Computed values

Compound & Symmetry & System & Method & Remark & Result \\
\hline
single interstitial W atom in a-Ga2O3 & - & EF halfway between the valence and conduction band edges & r2SCAN+rVV10 on r2SCAN geometries & not checked against measurements; a learned potential made the glass; a higher charge may be more stable; charge or spin leaves the guest in some cells & energetically favored charge state 5 e \\
amorphous In-Ga-Zn-O (In:Ga:Zn = 1:4:1) & - & In atom (bonded to 5 O; 3.37 Å from the defect) at interstitial H (charge -1; as H on metal; nearest metals In at 1.9 Å, Ga at 1.9 Å, Zn at 2.6 Å, Ga at 2.8 Å and Zn at 3.1 Å) & r²SCAN & such values missed their lab check, which had only other elements; a learned potential made the glass; usually not the lowest form at this charge; includes a lasting rearrangement of the glass & ¹¹⁵In C_Q -157 MHz; ηQ 0.49 \\
bulk BAs (F-43m) in which 1.56% of the arsenic sites are occupied by selenium (impurity density 5.7×10²⁰ cm⁻³) & - & periodic neutral impurities, r2SCAN lattice of the undoped host, spin-orbit coupling neglected & TASK on r2SCAN geometries & not checked against measurements & penetration of the Fermi level into the rigid conduction band of the undoped host filled with as many electrons 0.205 eV; D(EF) for rigid bands of the pure host at matched electron density 4.4e+21 per eV per cm³ \\
SiH(NMe2)3 adsorbed on Si0.5Ge0.5(100), with OH on each dimer's Si and H on its Ge, on alternate sides of the row & - & 0.82 intact molecules per nm² & HSE06-D3//r2SCAN+rVV10 & not checked against measurements; one random arrangement of the alloy & adsorption energy, defined as E(adsorbate/surface) − E(surface) − E(free adsorbate) -0.93 eV \\
six-coordinate site of α-AlF3(01-12) & - & reaction AlBr* + 2 F* → Al vacancy + AlF2Br(g) at a top Al atom (originally bonded to 6 F), A = 1.92 nm² per surface cell & r2SCAN+rVV10 & not checked against measurements & desorption energy (E_des) of the etch product 5.59 eV \\
amorphous indium-zinc oxide (1:5 In:Zn) & - & Zn atom (bonded to 4 O; 2.18 Å from the defect) at an O vacancy (charge 0; the missing O was bonded to 4 Zn; nearest metals Zn at 1.6 Å, Zn at 1.8 Å, Zn at 1.8 Å, Zn at 2.2 Å and Zn at 2.7 Å) & r²SCAN & not checked against measurements; a learned potential made the glass; it may ionize in a larger cell; with the core hole its sign may differ & initial-state Zn 1s core-level shift (CLS) from the mean Zn binding energy in the defect-free film 0.35 eV; Zn 1s binding energy shift in the initial-state approximation, relative to the same atom without the defect 0.23 eV \\
amorphous In-Ga-Zn oxide (In:Ga:Zn = 3:1:1) & - & In atom (bonded to 5 O; 2.58 Å from the defect) at an O vacancy holding one H (charge -1; as H on metal; the missing O was bonded to 3 In and 1 Ga; nearest metals Ga at 1.6 Å, In at 1.8 Å, In at 2.3 Å, In at 2.7 Å and In at 3.4 Å) & HSE06 on r2SCAN geometries & such values missed their lab check, which had only other elements; a learned potential made the glass; metals trap two of the electrons, and in HSE06 such forms are almost never as stable as charge +1 & ¹¹⁵In C_Q -115 MHz \\
gaseous Ta(CH3O)3F2 & - & - & ωB97X-D3(BJ) & - & dipole moment 2.66 D \\
w-Al0.75Sc0.25N with 6.25% O on the anion sublattice and 2.08% compensating vacancies on the cation sublattice & - & (0001) film with εxx = εyy = 0% in the film plane, one Al35Sc12N45O3 SQS supercell, all dipoles reversed together via the layered hexagonal structure & r²SCAN & - & half the switched polarization along c 112.9 μC cm⁻² \\
conversion of adsorbed Si2H6 to 2 SiH3 adsorbates on acac/Rh(111) at a surface ligand density of 1.9 nm⁻² & - & 1.57 nm² cell, acac: acetylacetonate & optB88-vdW//rev-vdW-DF2 & not checked against measurements; an adsorbed state may be short-lived; only a state on top of the layer, and a chemisorbed one may have been missed; it may split as it lands & ΔrE for separately adsorbed species -3.12 eV \\
diamond cubic Si & Fd-3m & interstitial Pt, net spin 1 μB at charge +1 and 0 μB at charge 0 & r²SCAN & one charge would lose its carrier to a band; depends on the cell's size; such values missed their lab check & reorganisation energy λ for q = +1, starting at the q = 0 equilibrium geometry 0.02 eV; S (q = +1, from the q = 0 geometry) 0.79; effective harmonic phonon energy of the q = +1 potential energy curve in the +1/0 configuration coordinate diagram 19 meV; reorganisation energy λ for q = 0, starting at the q = +1 equilibrium geometry 0.03 eV; S (q = 0, from the q = +1 geometry) 1.2; effective harmonic phonon energy of the q = 0 potential energy curve in the +1/0 configuration coordinate diagram 26 meV \\
HZO (HfZrO4) & Pc, monoclinic & (Ti_Hf + La_Hf) complex, polar orthorhombic phase, Hf and Zr in alternate (001) planes, charge -1, atom: O with 1 Ti at 1.81 Å, 1 Zr at 2.22 Å and 1 La at 2.44 Å, 1.8 Å from the defect & HSE06 ΔSCF on r2SCAN geometries & such values missed their lab check & O 1s binding energy shift with respect to the corresponding site in the pristine bulk -0.18 eV; O 1s core-level shift with respect to the site-averaged pristine bulk value -0.42 eV \\
α-aluminum oxide & - & (Si_Al + Mg_Al) complex, charge +1, spin 1/2, about C1 symmetry, nucleus: O with 3 Al at 1.87 to 2.05 Å and 1 Mg at 2.33 Å, with the most spin & HSE & - & isotropic ¹⁷O HFCC -49.8 MHz; anisotropic ¹⁷O hyperfine coupling constant b (A∥ = a + 2b) -110 MHz; e²qQ/h for ¹⁷O -12.0 MHz; quadrupolar asymmetry parameter ηQ 0.22; spin density integrated over the atom's Voronoi cell 0.705 electrons; integrated s spin density inside the atomic PAW sphere 0.011 electrons \\
pristine monoclinic HfO2(-111) & - & Cl atom (bonded to 2 Hf of the surface) of reacted SiMe2Cl2 (split into C2H6ClSi (on Hf and O) and Cl (on Hf)), surface coverage 0.76 nm⁻² & r2SCAN on r2SCAN+rVV10 geometries & other products may be lower & net Bader charge of the chlorine atom in the ground state -0.73 e; q_Bader(Cl) with the core hole (hole charge included) 0.01 e; number of electrons gained by the adsorbate on core-hole formation from Bader analysis, which overestimates the charge transfer 0.22 \\
bond cleavage in adsorbed SiH3N(CH3)2 yielding SiH2N(CH3)2* + H* on the Mo/Si termination of tetragonal MoSi2(110) & - & - & RPBE//rev-vdW-DF2 & - & energy barrier for the surface reaction from the adsorbed initial state 0.26 eV; transition-state energy relative to the gas-phase reactant -0.28 eV \\
Hf0.5Zr0.5O2:Zn (Pca2₁, 3.12% cation-site substitution, 1.56% of O sites vacant for charge balance) & - & epitaxially strained to the (001) plane of the polar phase at +2% biaxial strain, in its own lowest-energy orientation, single Zr16Hf15ZnO63 SQS & r²SCAN & not checked against measurements & calculated bandgap (counting any defect levels) 4.03 eV \\
polar o-ZrO2 co-doped on the cation sublattice with Ca (6.25%) and Mo (6.25%) & - & no applied stress, random alloy modelled by one Zr28Ca2Mo2O64 SQS, single-domain, axis convention: 1 the longest axis, 3 parallel to P on the fluorite-referenced branch & r2SCAN+rVV10 & not checked against measurements & piezoelectric constant e33 -2.11 C/m2; piezoelectric constant e31 -2.57 C/m2; piezoelectric constant e32 -2.33 C/m2; piezoelectric constant e15 -0.31 C/m2; piezoelectric constant e24 0.84 C/m2 \\
substitutional iridium on an tungsten site in a-W39Si23N38 & - & site average & r²SCAN & not checked against measurements; a learned potential made the glass; only 2 sites gave a value; sites were chosen for an easy hop of the host's atom & attractive interaction energy with a neighbouring W vacancy (negative if repulsive) -0.16 eV; Q − Q_self for the vacancy hop, with W as the self-diffusing atom (barrier difference less binding) 0.14 eV \\
Si–O bond cleavage in SiF3-OGa(OH)2(H2O) (gallium silicate cluster model) by OH⁻ in aqueous solution & - & 3 extra explicit H2O, [etchant] = 1 M, associative alternative to the lowest pathway found & LC-ωPBE-D3(BJ)/SMD//B3LYP-D4 & this method missed its lab check; the metal has fewer neighbors than in many solids, so may react far more easily than its film; the metal may hold too few waters; forms with a further bridge, which can be much lower, were left out & Gibbs energy of activation at 25 °C taken as the largest increase from the reactants or any preceding minimum 35.6 kJ mol⁻¹ \\
amorphous gallium-zinc oxide (2:1 Ga:Zn) & - & Ga atom (bonded to 4 O; 3.23 Å from the defect) at an O vacancy holding one H (charge +1; as H on metal; the missing O was bonded to 3 Ga; nearest metals Ga at 1.6 Å, Ga at 2.7 Å, Ga at 3.2 Å, Ga at 3.4 Å and Zn at 3.4 Å) & HSE06 on r2SCAN geometries & such values missed their lab check; a learned potential made the glass & nuclear quadrupole coupling constant C_Q of ⁷¹Ga -32.0 MHz \\
amorphous SiO2 slab bearing 1.4 free OH groups per square nanometer & - & recoil ejection of Si from the surface, individual trajectory of silicon recoiling perpendicularly outward from 1.27 Å below the slab's highest atom, initial kinetic energy 23.43 eV, 4 Si–O bonds to the surface, 0 K, 1.45 nm² cell & r2SCAN molecular dynamics & a learned potential made the glass & potential energy change ΔV at 4.35 fs along the trajectory 3.07 eV; potential energy change ΔV at 9.1 fs along the trajectory 5.95 eV; potential energy change ΔV at 13.36 fs along the trajectory 8.67 eV; potential energy change ΔV at 19.13 fs along the trajectory 11.98 eV; potential energy change ΔV at 25.94 fs along the trajectory 15.08 eV; potential energy change ΔV at 32.88 fs along the trajectory 17.00 eV \\
amorphous phase of InGaZnO4 (3 K/ps quench) & - & O atom (neighbours Ga at 1.91 Å (which has 5 O), In at 2.09 Å (6 O), Zn at 2.09 Å (5 O), In at 2.29 Å (6 O)), quenched structure 5, no defects, broadening of 1 eV, energy axis shifted so the ZnO peak matches experiment & r2SCAN with half a core hole & not checked against measurements; a learned potential made the glass & O K-edge σ_abs at peak 1 of 3 1.04 Mb; O K-edge XAS peak cross-section (peak 2 of 3) 1.06 Mb; O K-edge XAS peak height (absolute cross section, 3rd of 3 peaks) 0.95 Mb \\
the aqueous equilibrium [Cr(C2H8N2)(H2O)4]³⁺ + C2H8N2 ⇌ [Cr(C2H8N2)2(H2O)2]³⁺ + 2 H2O & - & ligand, in any protonation state: ethylenediamine & r2SCAN-D4/SMD//B3LYP-D4 with no outer waters & the same calculation in ωB97M-V/SMD missed its lab check; the method's mean absolute error on like measurements is 10.1 log units & log10 K_assoc at T = 25 °C 15.9 \\
amorphous In-Ga-Zn-O (In:Ga:Zn = 1:1:4) & - & O atom (bonded to 1 Ga and 3 Zn; 3.11 Å from the defect) at an O vacancy (charge 0; the missing O was bonded to 2 Ga and 2 Zn; nearest metals Ga at 1.5 Å, Ga at 1.6 Å, Zn at 2.5 Å, Zn at 2.8 Å and Zn at 3.3 Å) & r²SCAN & not checked against measurements; a learned potential made the glass; includes a lasting rearrangement of the glass; with the core hole its sign may differ & initial-state O 1s core-level shift (CLS) from the mean O binding energy in the defect-free film 0.24 eV; O 1s binding energy shift in the initial-state approximation, relative to the same atom without the defect -0.24 eV \\
β-Ga2O3(010) with no adsorbed species & - & band of the rock of CH3 bonded to Si (mixed with the antisymmetric Si-C stretch of CH3 bonded to Si; the 3rd highest in wavenumber of 3 such; 2 modes per cell) at the reacting site after the step SiMe3(NMe2) → SiMe3* + NMe2*, A_cell = 1.4 nm² & rev-vdW-DF2 & not checked against measurements; the product may have lower forms & IR intensity per cell with the field normal to the surface 2.4 km/mol \\
Lu-doped wurtzite GaN with Lu on 33.3% of cation sites & - & (0001)-oriented film at +1% biaxial strain, single Ga32Lu16N48 special quasirandom structure, lowest unconstrained polarization-switching path found for 48 formula units & r²SCAN & not checked against measurements & ferroelectric switching energy barrier 66.1 meV per formula unit \\
amorphous In-Ga-Zn-O (In:Ga:Zn = 2:3:1) & - & O atom (bonded to 1 In and 3 Ga; 3.67 Å from the defect) at an O vacancy with one H 3.0 Å away (charge -1; as H on metal; the missing O was bonded to 2 Ga and 1 Zn; the metals nearest to the vacant site are Zn at 1.8 Å, In at 2.0 Å, In at 2.5 Å, Ga at 3.3 Å and Ga at 3.5 Å) & HSE06 on r2SCAN geometries & such values missed their lab check; a learned potential made the glass; metals trap two of the electrons, and in HSE06 such forms are almost never as stable as charge +1; includes a lasting rearrangement of the glass & ¹⁷O NMR quadrupolar coupling parameter C_Q 3.88 MHz \\
single Zr atom on free-standing ML 1H-MoSe2 with a pair of nearest-neighbour vacant Se columns & - & - & RPBE on r2SCAN+rVV10 geometries & not checked against measurements; leaving the opening costs more; at its deepest site the atom has taken the place of one Mo, which it pushed off & through-sheet diffusion barrier from the deepest site 0.84 eV \\
Ni(PF3) on nickel-terminated δ-Ni2Si(100) (axes b < a < c) with a pre-existing SiCl coverage of 8.6 per nm² & - & lateral cell area: 1.05 nm² & RPBE//rev-vdW-DF2 & the same calculation in rev-vdW-DF2 missed its lab check on clean surfaces; the layer rearranges into a higher form than its reference, and a lower one may exist; the layer has a lower arrangement that the search missed & formation energy taking Ni(s), HF(g), PH3(g) and H2(g) as the reference states -0.30 eV; ΔΔE_ads vs. clean surface (positive = weaker binding) 1.96 eV \\
aluminum nitride (AlN) & - & (V_N + Zn_Al) complex, charge -1, spin 1/2, about Cs symmetry, nucleus: N with 4 Al at 1.87 to 1.91 Å, 4.84 Å from the atom with the most spin, mean of 2 alike & r2SCAN on HSE06 geometries & in a test radical the isotropic part was over 25% off the all-electron value & ¹⁴N isotropic hyperfine coupling constant 18.8 MHz; nitrogen-14 anisotropic hyperfine parameter (A∥ − a)/2 1.70 MHz \\
the reaction Al(CH3)3* → Al(CH3)2* + CH3* on Al-terminated RuAl(100) precovered with 2.5 (EtCp) per nm² & - & 1.61 nm² cell & harmonic transition-state theory on RPBE//rev-vdW-DF2 & the barrier may be far too high, as the path may not begin at the reactant's lowest pose; the saddle has no imaginary mode on a rigid slab; the layer rearranges into a higher form than its reference, and a lower one may exist; the search may have missed a lower arrangement of the layer; the reactant is unbound in this method, so this means little & log10 of the forward rate constant in s⁻¹ at 200 °C -10.1; log10 of the forward rate constant in s⁻¹ at 300 °C -6.6; log10 of the forward rate constant in s⁻¹ at 400 °C -4.1 \\
monoclinic zirconium dioxide & - & point defect Os_Zr, charge +2, spin 1, about C1 symmetry, nucleus: O with 1 Os at 2.02 Å and 3 Zr at 2.24 to 2.39 Å, 2.02 Å from the atom with the most spin & r2SCAN on HSE06 geometries & - & e²qQ/h for ¹⁷O -5.39 MHz; spin density integrated over the atom's Voronoi cell 0.097 electrons \\